With DFT (PBEsol), we obtain for delta′-Ti₂N (+3% equibiaxial strain in (001), other strain components zero) a total DOS at the Fermi energy of 0.459 states/eV per atom, an elastic strain energy of 33.92 meV/atom and a mean in-plane stress σ∥ (positive = tensile) of 13.50 GPa.

With r2SCAN meta-GGA, we obtain for hexagonal NiS (uniaxial strain ε = +2% along [11̄00]) an electronic DOS in a window of about ±0.2 eV centered on the Fermi energy of 0.621 states/eV per atom, an elastic strain energy of 0.766 meV/atom and a uniaxial tensile stress (negative in compression) of 1.130 GPa.

With HSE06 hybrid DFT, we obtain for W4S5Te3 (P3m1) a calculated bandgap of 0.00 eV.

Calculations on monoclinic Mg2 O10 Sn3 Ti1 (Cm, No. 8) (under biaxial strain of +1.5% in the (001) plane) with rigid-ion Morse (force field) yield an elastic strain energy of 5.727 meV/atom and a mean in-plane stress σ∥ (positive = tensile) of 4.713 GPa.

With DFT (PBE), we obtain for tetragonal Ca2 O6 Sn1 Ta1 (P4/mmm, No. 123) a V/N of 13.7 A^3/atom.

Calculations on Sn3SiO8 (R-3) (+2% uniaxial strain along [11-20]) with vdW-DF-cx yield a V/N of 10.6 A^3/atom.

Calculations on orthorhombic O6 Pb1 Sn1 Ti1 Zr1 (Imm2, No. 44) (under biaxial strain of +1.2% in the (001) plane) with PET-OMAD-S (machine-learned potential) yield an elastic strain energy of 2.112 meV/atom and a mean in-plane stress σ∥ (positive = tensile) of 2.235 GPa.

With DFT (PBEsol), we obtain for Zr3CN (R3c) (+1% biaxial strain in the (0001) plane) an εzz (z normal to the (0001) plane) of -0.656 %.